Computed values

## Ag1 As1 O5 Pd1 (C2/c)
r²SCAN results
stiffness matrix element C<sub>44</sub>: 26.9 GPa
stiffness matrix element C<sub>55</sub>: 54.7 GPa
stiffness matrix element C<sub>66</sub>: 30.7 GPa
stiffness matrix element C<sub>15</sub>: 33.8 GPa
stiffness matrix element C<sub>25</sub>: 9.8 GPa
stiffness matrix element C<sub>35</sub>: -9.7 GPa

## Co1 Mn2 O9 Sr4 (P1)
r2SCAN+U results
stiffness matrix element C<sub>24</sub>: 1.5 GPa
stiffness matrix element C<sub>25</sub>: 4.8 GPa
stiffness matrix element C<sub>26</sub>: -1.6 GPa
stiffness matrix element C<sub>34</sub>: 0.0 GPa
stiffness matrix element C<sub>35</sub>: -5.1 GPa
stiffness matrix element C<sub>36</sub>: 0.6 GPa

## Ag5 Sr2 Zn2 (P4/mmm)
r²SCAN results
remark: elastically unstable
stiffness matrix element C<sub>11</sub>: 68.6 GPa
stiffness matrix element C<sub>12</sub>: 39.6 GPa
stiffness matrix element C<sub>13</sub>: 50.4 GPa
stiffness matrix element C<sub>33</sub>: 66.2 GPa
stiffness matrix element C<sub>44</sub>: -2.0 GPa
stiffness matrix element C<sub>66</sub>: 15.9 GPa

## NiGa2O4 (Imma)
r2SCAN+U results
stiffness matrix element C<sub>11</sub>: 336 GPa
stiffness matrix element C<sub>12</sub>: 116 GPa
stiffness matrix element C<sub>13</sub>: 170 GPa
stiffness matrix element C<sub>22</sub>: 361 GPa
stiffness matrix element C<sub>23</sub>: 164 GPa
stiffness matrix element C<sub>33</sub>: 309 GPa

## C<sub>4</sub>H<sub>10</sub>N<sub>2</sub>O<sub>10</sub>Zn (C2/c)
r2SCAN+rVV10 results
stiffness matrix element C<sub>44</sub>: 11.6 GPa
stiffness matrix element C<sub>55</sub>: 11.1 GPa
stiffness matrix element C<sub>66</sub>: 9.8 GPa
stiffness matrix element C<sub>15</sub>: -10.8 GPa
stiffness matrix element C<sub>25</sub>: -6.7 GPa
stiffness matrix element C<sub>35</sub>: -7.8 GPa

## La6 S2 Se1 Te3 (C2/m)
r2SCAN+rVV10 results
stiffness matrix element C<sub>44</sub>: 55.9 GPa
stiffness matrix element C<sub>55</sub>: 55.7 GPa
stiffness matrix element C<sub>66</sub>: 35.7 GPa
stiffness matrix element C<sub>15</sub>: -26.9 GPa
stiffness matrix element C<sub>25</sub>: 27.1 GPa
stiffness matrix element C<sub>35</sub>: 0.0 GPa

## Ca1 Ni1 O12 P4 (C2/c)
r2SCAN+U results
stiffness matrix element C<sub>46</sub>: -8.1 GPa

## Ag1 La3 Zn1 (Cmcm)
r²SCAN results
stiffness matrix element C<sub>11</sub>: 69.7 GPa
stiffness matrix element C<sub>12</sub>: 27.0 GPa
stiffness matrix element C<sub>13</sub>: 21.2 GPa
stiffness matrix element C<sub>22</sub>: 46.8 GPa
stiffness matrix element C<sub>23</sub>: 27.6 GPa
stiffness matrix element C<sub>33</sub>: 69.0 GPa

## Al3AsSe3 (Cm)
r2SCAN+rVV10 results
stiffness matrix element C<sub>11</sub>: 97.5 GPa
stiffness matrix element C<sub>12</sub>: 13.2 GPa
stiffness matrix element C<sub>13</sub>: 23.1 GPa
stiffness matrix element C<sub>22</sub>: 110 GPa
stiffness matrix element C<sub>23</sub>: 29.2 GPa
stiffness matrix element C<sub>33</sub>: 88.1 GPa

## C2 Ni1 Sm1 (Amm2)
r²SCAN results
stiffness matrix element C<sub>44</sub>: 132 GPa
stiffness matrix element C<sub>55</sub>: 95.5 GPa
stiffness matrix element C<sub>66</sub>: 83.3 GPa

## PZT 75/25 (P1)
r²SCAN results
stiffness matrix element C<sub>45</sub>: 1.0 GPa
stiffness matrix element C<sub>46</sub>: -1.8 GPa
stiffness matrix element C<sub>56</sub>: 29.5 GPa

## NiGa2GeO6 (C2/c)
r2SCAN+U results
stiffness matrix element C<sub>46</sub>: 16.9 GPa

## As4 Au1 Ni1 (P2<sub>1</sub>/c)
r²SCAN results
stiffness matrix element C<sub>46</sub>: 0.8 GPa

## Ba1 H6 Ir1 Na1 (F-43m)
r²SCAN results
stiffness matrix element C<sub>11</sub>: 64.2 GPa
stiffness matrix element C<sub>12</sub>: 22.5 GPa
stiffness matrix element C<sub>44</sub>: 12.7 GPa

## Ba1 Sr2 Zn1 (I4/mmm)
r²SCAN results
stiffness matrix element C<sub>11</sub>: 27.6 GPa
stiffness matrix element C<sub>12</sub>: 10.9 GPa
stiffness matrix element C<sub>13</sub>: 8.5 GPa
stiffness matrix element C<sub>33</sub>: 26.9 GPa
stiffness matrix element C<sub>44</sub>: 9.6 GPa
stiffness matrix element C<sub>66</sub>: 16.1 GPa

## Fe2 Pd6 V1 (Fmmm)
r²SCAN results
stiffness matrix element C<sub>44</sub>: 88.4 GPa
stiffness matrix element C<sub>55</sub>: 88.4 GPa
stiffness matrix element C<sub>66</sub>: 93.6 GPa